Computed values

hydroxylated monoclinic HfO2(-111), with 2.3 terminal OH and 2.3 bridging OH per nm², reaction O-H* + MoCl5 → O-MoCl4* + HCl at a full inhibitor layer of (dimethylamino)trimethylsilane (bound by SiMe3(NMe2) + H* → SiC3H9* + C2H7N; 3.1 per nm²), less one molecule per cell,, 1.31 nm² cell, gas at 10 Pa / transition-state theory on r2SCAN+rVV10 (remark: not checked against measurements; from a constrained structure, not a true saddle; the reference layer relaxed to a lower form; with estimated vibrations) / Arrhenius activation energy of the reaction from the adsorbed state (400 °C) 0.54 eV / log10 of the prefactor of the reaction from the adsorbed state in s⁻¹ (400 °C) 15.0 / log10 of the rate constant of the reaction from the adsorbed state in s⁻¹ (400 °C) 11.0 / log10 of the reaction probability per collision (400 °C) -0.2